B$_{4}$N$_{3}$P (space group P$\bar{6}$m2, No. 187); DFT-LDA; hole effective mass (harmonic mean over directions) 0.077 m₀; G$_{VRH}$ 65.89 GPa; E$_{VRH}$ 164.8 GPa; elastic tensor component C$_{11}$ 643.5 GPa; elastic tensor component C$_{12}$ 208.0 GPa
Pb$_{3}$ZrTi$_{2}$O$_{9}$ (space group Cmmm, No. 65), 5 GPa; GGA-PBEsol; hole effective mass (harmonic mean over directions) 0.439 m₀